Calculated properties

With WC, we obtain for a neutral Al vacancy (site 2 of 2) in dhcp Al (P63/mmc) (36-atom cell, from the pure elements) (remark: doubtful: it includes the strain energy of another functional's geometry) a defect formation energy of 0.7 eV.
With HSE06+D3(BJ), we obtain for a neutral interstitial hydrogen atom ($\mathrm{H_{i}}$) in mercury(II) oxide (C2/c) (36-atom cell, Hg-rich) (remark: doubtful: it includes the strain energy of another functional's geometry) a defect formation energy of 0.3 eV.
With LDA, we obtain for a neutral missing lanthanum atom ($\mathrm{v_{La}}$) in La$_3$RhAl$_3$Ge$_2$ (P31m) (27-atom cell, from the pure elements) (remark: doubtful: it includes the strain energy of another functional's geometry) a defect formation energy of 3.7 eV.
Calculations on a neutral Ta vacancy in LiBa4Ta3O12 (Im-3m) (40-atom cell, from the pure elements) with r²SCAN+D3(BJ)-ATM yield a defect formation energy of 17.3 eV.
Calculations on a neutral missing zirconium atom ($\mathrm{v_{Zr}}$) in Hf$_3$Zr$_3$NiBi$_2$ (P31m) (27-atom cell, from the pure elements) with r²SCAN yield a defect formation energy of 2.5 eV.
Calculations on a neutral missing tellurium atom ($\mathrm{v_{Te}}$) in Cd$_3$STe$_2$ (Imm2) (30-atom cell, from the pure elements) with PET-OMat-S+D3(BJ) (machine-learned potential) yield a defect formation energy of 2.3 eV.
With r²SCAN+rVV10, we obtain for the neutral selenium self-interstitial ($\mathrm{Se_{i}}$) in BiSb$_5$Se$_3$Te$_6$ (P3m1) (45-atom cell, from the pure elements) (remark: doubtful: it includes the strain energy of another functional's geometry) a defect formation energy of 1.2 eV.
With r²SCAN, we obtain for the neutral selenium self-interstitial ($\mathrm{Se_{i}}$) in Zn$_8$S$_3$Se$_4$Te (Pm) (32-atom cell, from the pure elements) a defect formation energy of 2.5 eV.
Calculations on a neutral missing oxygen atom ($\mathrm{v_{O}}$) (next to 3 Cr and 2 Mg) in CaTi2O4-type magnesium chromite (42-atom cell, from the pure elements) with HSE06 (remark: not the ground state) yield a defect formation energy of 5.4 eV.
Calculations on neutral indium on the antimony site ($\mathrm{In_{Sb}}$) (site 2 of 2) in In$_4$AsSb$_3$ (I$\bar{4}$2m) (32-atom cell, from the pure elements) with PBEsol (remark: doubtful: the k-mesh, or the interpolation on it, may be too coarse) yield a defect formation energy of 0.9 eV.
Calculations on a neutral K interstitial in Ta2O5 (Cmmm) (28-atom cell, from the pure elements) with HSE06 (remark: doubtful: it includes the strain energy of another functional's geometry) yield a defect formation energy of -0.7 eV.
Calculations on neutral niobium on the ruthenium site ($\mathrm{Nb_{Ru}}$) in NbRuIr$_2$ (P4/mmm) (32-atom cell, from the pure elements) with PBEsol yield a defect formation energy of 0.2 eV.
Calculations on a neutral missing lanthanum atom ($\mathrm{v_{La}}$) in LaYBC$_2$ (I4mm) (25-atom cell, from the pure elements) with r²SCAN+SOC yield a defect formation energy of 3.1 eV.
Calculations on a neutral missing lanthanum atom ($\mathrm{v_{La}}$) in LaPt$_4$Zn (F$\bar{4}$3m) (24-atom cell, from the pure elements) with optB88-vdW (remark: doubtful: it includes the strain energy of another functional's geometry) yield a defect formation energy of 4.2 eV.
Calculations on a neutral S vacancy (next to 4 Zn) in Cd2Zn4S3Te3 (P3m1) (48-atom cell, from the pure elements) with vdW-DF3-opt2 (remark: doubtful: it includes the strain energy of another functional's geometry) yield a defect formation energy of 3.1 eV.
With r²SCAN, we obtain for neutral gold on the zinc site ($\mathrm{Au_{Zn}}$) (10-fold site) in CaAu$_2$Zn$_5$ (Immm) (24-atom cell, from the pure elements) a defect formation energy of -0.3 eV.
Calculations on a neutral missing tellurium atom ($\mathrm{v_{Te}}$) (4-fold site) in RbTbCdTe$_3$ (Cmcm) (36-atom cell, from the pure elements) with r²SCAN (remark: not the ground state; doubtful: it includes the strain energy of another functional's geometry) yield a defect formation energy of 2.5 eV.
Calculations on a neutral missing copper atom ($\mathrm{v_{Cu}}$) in BaCu$_2$Si (R$\bar{3}$m) (32-atom cell, from the pure elements) with PET-OMAD-S (machine-learned potential) yield a defect formation energy of 0.6 eV.
With WC, we obtain for a neutral Ge interstitial in Sr2AgGe2 (C2/m) (30-atom cell, from the pure elements) (remark: doubtful: it includes the strain energy of another functional's geometry) a defect formation energy of 1.2 eV.
With r²SCAN+D3(BJ)-ATM+SOC, we obtain for a neutral missing tungsten atom ($\mathrm{v_{W}}$) (8-fold site) in Ta$_2$W$_3$Mo$_2$ (C2/m) (28-atom cell, from the pure elements) (remark: doubtful: it includes the strain energy of another functional's geometry) a defect formation energy of 4.3 eV.
With r²SCAN, we obtain for a neutral interstitial boron atom ($\mathrm{B_{i}}$) in LaFeSi$_2$ (P2$_1$/m) (32-atom cell, from the pure elements) a defect formation energy of 1.7 eV.
Calculations on a neutral Ag vacancy in Mg8YAg4 (C2/m) (26-atom cell, from the pure elements) with r²SCAN yield a defect formation energy of 1.4 eV.
Calculations on a neutral missing vanadium atom ($\mathrm{Va_{V}}$) in HfZrV$_4$ (F$\bar{4}$3m) (24-atom cell, from the pure elements) with r²SCAN yield a defect formation energy of 2.0 eV.
With r²SCAN+D3(BJ), we obtain for a neutral Cd vacancy (site 3 of 3) in MgCd3S3Se (P3m1) (32-atom cell, from the pure elements) (remark: doubtful: it includes the strain energy of another functional's geometry) a defect formation energy of 4.1 eV.